Computed values

We ran DFT (PBEsol) on CdH$_{2}$F$_{4}$ (Fddd, no. 70) and found that its energy of formation is -1.90 eV/atom.

We ran PET-OMat-S (machine-learned potential) on HfMoSb (I4/mmm, no. 139) and found that its energy of formation is -0.28 eV/atom.

When YPd$_{7}$Si$_{2}$ (I4/mmm, no. 139) is calculated with SevenNet-l3i5 (machine-learned potential), the energy of formation is -0.77 eV/atom.

We ran TM on Ba2SbSnP (P21/m) (remark: doubtful: it includes the strain energy of another functional's geometry) and found that its energy of formation is -0.85 eV/atom.

When a two-dimensional crystal of ZrTe$_{2}$ (R-3m, no. 166) (1 layer thick) is calculated with rVV10, the energy of formation is -0.71 eV/atom.

We ran DFT (r2SCAN) on BeZn$_{2}$Hg$_{2}$Te$_{5}$ (P1, no. 1) and found that its energy of formation is -0.38 eV/atom.

We ran OFR2 on CoSbTe (P21/c) (remark: doubtful: it includes the strain energy of another functional's geometry) and found that its energy of formation is -0.28 eV/atom.

We ran MACE-MPA-0+D3(BJ) (machine-learned potential) on Ca$_{2}$LaInSe$_{4}$ (P2/m, no. 10) and found that its energy of formation is -1.68 eV/atom.

When BaNiSn$_{2}$ (R-3m, no. 166) is calculated with DFT (r2SCAN), the energy of formation is -0.49 eV/atom.

We ran PET-OMAD-S (machine-learned potential) on SrPt$_{2}$As$_{2}$ (P2$_{1}$/c, no. 14) and found that its energy of formation is -0.77 eV/atom.

We ran PET-OMAD-S (machine-learned potential) on InGa$_{2}$Al$_{2}$BAs$_{6}$ (Cm, no. 8) and found that its energy of formation is -0.18 eV/atom.

We ran GAM on K$_{2}$MgSnS$_{4}$ (I-42m, no. 121) and found that its energy of formation is -0.88 eV/atom.

We ran hybrid DFT (HSE06) on Nb$_{4}$CoIr$_{3}$Pb$_{4}$ (P-43m, no. 215) and found that its energy of formation is -0.22 eV/atom.

We ran MACE-MPA-0 (machine-learned potential) on Ca$_{2}$Zn$_{3}$In (Cm, no. 8) and found that its energy of formation is -0.34 eV/atom.

When Sn$_{2}$SbSe$_{4}$ (Fdd2, no. 43) is calculated with DFT (r2SCAN), the energy of formation is -0.31 eV/atom.

We ran DFT (r2SCAN) on kermesite (Sb$_{2}$OS$_{2}$) (remark: doubtful: it includes the strain energy of another functional's geometry) and found that its energy of formation is -0.70 eV/atom.

We ran DFT (PBEsol) on ordered Sn$_{0.75}$Si$_{0.25}$O$_{2}$ (P2/m, no. 10) and found that its energy of formation is -1.91 eV/atom.

We ran BEEF-vdW on SnPb$_{4}$HgSe$_{6}$ (C2, no. 5) (remark: doubtful: it includes the strain energy of another functional's geometry) and found that its energy of formation is -0.44 eV/atom.

When ordered K$_{2}$LiAs$_{0.5}$Sb$_{0.5}$ (Amm2, no. 38) is calculated with DFT (PBEsol), the energy of formation is -0.46 eV/atom.

When Mg$_{2}$Al$_{3}$B$_{10}$ (P6/mmm, no. 191) is calculated with SCAN+rVV10 (remark: doubtful: it includes the strain energy of another functional's geometry), the energy of formation is -0.16 eV/atom.

When ordered Sr$_{0.5}$Ca$_{0.5}$Te$_{2}$ (P4/nbm, no. 125) is calculated with DFT (PBEsol), the energy of formation is -1.09 eV/atom.

We ran MACE-MPA-0 (machine-learned potential) on Os$_{2}$PO$_{5}$ (I4$_{1}$/amd, no. 141) and found that its energy of formation is -1.05 eV/atom.

We ran MACE-MPA-0+D3(BJ) (machine-learned potential) on Nb$_{2}$S$_{9}$ (P-1, no. 2) and found that its energy of formation is -0.68 eV/atom.

We ran DFT-LDA on Rb$_{2}$LiCrBr$_{6}$ (P-3m1, no. 164) (remark: doubtful: it includes the strain energy of another functional's geometry) and found that its energy of formation is -1.71 eV/atom.